Computed values

r2SCAN+rVV10 + harmonic transition-state theory on rescaled r2SCAN geometries and vibrations run on PtAl2 (platinum dialuminide) (Fm-3m, cubic), interstitial chlorine diffusion, under 1 bar of Cl2, as if the solution stayed dilute and no compound formed (remark: not checked against measurements; a lower, broken-up form of the interstitial isn't counted; an unconverged hop may be higher; the barrier differs much at the rougher settings that chose the path) finished: base-10 logarithm of the permeability in atoms per meter per second at 100 °C = -16.3, base-10 logarithm of the permeability in atoms per meter per second at 400 °C = -0.9, base-10 logarithm of the permeability in atoms per meter per second at 800 °C = 6.3
r2SCAN+rVV10 + harmonic transition-state theory on rescaled r2SCAN geometries and vibrations run on TaN (P-6m2), B migration by the interstitial mechanism, at rest B takes a site of N and pushes that atom out, in the fastest direction, within the (001) plane, under 1 bar each of B2H6 and H2, as if the solution stayed dilute and no compound formed (remark: not checked against measurements; reaching this path from the most stable site may cost more) finished: base-10 logarithm of the permeability in atoms per meter per second at 100 °C = -53.8, base-10 logarithm of the permeability in atoms per meter per second at 400 °C = -17.5, base-10 logarithm of the permeability in atoms per meter per second at 800 °C = -0.5
r2SCAN + harmonic transition-state theory run on Ni3Si (trinickel silicide) (Pm-3m, cubic), interstitial carbon diffusion, under 1 bar each of CH4 and H2, as if the solution stayed dilute and no compound formed (remark: not checked against measurements) finished: base-10 logarithm of the permeability in atoms per meter per second at 100 °C = -34.1, base-10 logarithm of the permeability in atoms per meter per second at 400 °C = -6.3, base-10 logarithm of the permeability in atoms per meter per second at 800 °C = 6.9
r2SCAN + harmonic transition-state theory run on TiB2 (titanium diboride) (P6/mmm, hexagonal), interstitial hydrogen diffusion, no tunneling, in the fastest direction, within the (001) plane, under 1 bar of H2, as if the solution stayed dilute and no compound formed (remark: not checked against measurements) finished: base-10 logarithm of the permeability in atoms per meter per second at 100 °C = -10.1, base-10 logarithm of the permeability in atoms per meter per second at 400 °C = 2.7, base-10 logarithm of the permeability in atoms per meter per second at 800 °C = 8.6
PBEsol + harmonic transition-state theory on rescaled r2SCAN geometries and vibrations run on Ir (iridium) (Fm-3m, cubic), interstitial hydrogen diffusion, no tunneling, under 1 bar of H2, as if the solution stayed dilute and no compound formed (remark: the same calculation in r2SCAN missed its lab check on activation energies) finished: base-10 logarithm of the permeability in atoms per meter per second at 100 °C = 1.2, base-10 logarithm of the permeability in atoms per meter per second at 400 °C = 9.3, base-10 logarithm of the permeability in atoms per meter per second at 800 °C = 13.1
PBEsol + harmonic transition-state theory on rescaled r2SCAN geometries and vibrations run on Ti (titanium) (P63/mmc, hexagonal), interstitial nitrogen diffusion, in the fastest direction, along [001], under 1 bar of N2, as if the solution stayed dilute and no compound formed (remark: the same calculation in r2SCAN missed its lab check on diffusivities; beyond the dilute limit, so only a formal value) finished: base-10 logarithm of the permeability in atoms per meter per second at 100 °C = 42.6, base-10 logarithm of the permeability in atoms per meter per second at 400 °C = 31.8, base-10 logarithm of the permeability in atoms per meter per second at 800 °C = 26.9
RPBE + harmonic transition-state theory run on Fe (iron) (Im-3m, cubic), interstitial nitrogen diffusion, ferromagnetic, under 1 bar of N2, as if the solution stayed dilute and no compound formed (remark: this method missed its lab check on diffusivities) finished: base-10 logarithm of the permeability in atoms per meter per second at 100 °C = 3.2, base-10 logarithm of the permeability in atoms per meter per second at 400 °C = 9.8, base-10 logarithm of the permeability in atoms per meter per second at 800 °C = 13.0
r2SCAN + harmonic transition-state theory run on CoAl (cobalt aluminide) (Pm-3m, cubic), interstitial sulfur diffusion, under 1 bar of S2, as if the solution stayed dilute and no compound formed (remark: not checked against measurements; run without spin, though r2SCAN would give the crystal moments; the small cell strains the interstitial, raising its energy; the small cell strains the saddle, raising its energy) finished: base-10 logarithm of the permeability in atoms per meter per second at 100 °C = -63.9, base-10 logarithm of the permeability in atoms per meter per second at 400 °C = -27.6, base-10 logarithm of the permeability in atoms per meter per second at 800 °C = -10.8